HSE06 run on wolframite-type magnesium molybdate (001) surface, 9.8 Å slab finished: E_vac − E_VBM = 9.02 eV
r²SCAN run on Cs₂NaAuF₆ in I4/mmm, S-for-F substitution (S_F) (6-fold site), 1 in every 18 substituted finished: a = 6.134 angstrom, unit-cell parameter c = 10.05 angstrom, mean separation between the doped site and its nearest neighbour (NN) = 2.195 angstrom, relative variation of the volume per atom = 4.106 %
AM05 run on iron dititanate in P1̄, N-for-O substitution (N_O) (next to 2 Fe and 2 Ti), 1 in every 20 substituted (remark: doubtful) finished: total spin magnetic moment of the cell = 0.030 μ_B, largest atomic spin magnetic moment = 3.628 μ_B
HSE06+D3(BJ) run on HfTe3 in P21/m finished: density of states within about 0.4 eV of the Fermi energy = 0.191 states/eV per atom
TASK run on GaAl₄P₄As in Cm finished: computed VBM–CBM gap = 2.38 eV
GGA-PBEsol run on Ag₂NiGaF₈ in Cmmm, Pd-for-Ag substitution (Pd_Ag), 1 in every 4 substituted finished: density of states within about 0.4 eV of the Fermi energy = 0.466 states/eV per atom, degree of spin polarisation around E_F = -12.82 %, total spin magnetic moment of the cell = 1.521 μ_B, largest atomic spin magnetic moment = 1.602 μ_B
MS-B86bl run on SrZn₃ in Pmmn finished: density of states within about 0.4 eV of the Fermi energy = 0.446 states/eV per atom
r²SCAN+SOC run on Ta4W3 in I4/mmm finished: density of states within about 0.4 eV of the Fermi energy = 0.831 states/eV per atom
GGA-PBEsol run on Zn₂GeSiN₄ in I4̄2m, neutral vacancy on the Si sublattice (V_Si), relative to the pure elements, supercell of 40 atoms finished: defect formation energy = 10.67 eV
HSE12s run on Pb₄CdS₅ (001) surface in Immm, 10.3 Å slab finished: E_vac − E_VBM = 4.57 eV
r²SCAN run on ZrTiAs2 in P63mc, Mn substituting for Ti, 1 in 8 finished: density of states within about 0.4 eV of the Fermi energy = 0.459 states/eV per atom, degree of spin polarisation around E_F = 3.61 %, total spin magnetic moment of the cell = 4.306 μ_B, largest atomic spin magnetic moment = 4.078 μ_B
r²SCAN run on Hf2TiInC in P4/mmm finished: a = 4.504 angstrom, unit-cell parameter c = 4.244 angstrom